Simulation summary

## monoclinic ZrO<sub>2</sub>, Si–C complex (Si<sub>Zr</sub>–C<sub>O</sub>)
r²SCAN results
metastable transition level above valence band (+2/+1): 2.59 eV
metastable transition level above valence band (+1/0): 2.87 eV
metastable transition level above valence band (0/-1): 2.56 eV
metastable transition level above valence band (-1/-2): 2.59 eV